According to r²SCAN-L, AgTiZn (space group P-6m2, no. 187) has a density of states within about 0.2 eV of the Fermi level of 0.712 states/eV per atom and a mean Fermi velocity of 3.171 10⁵ m/s.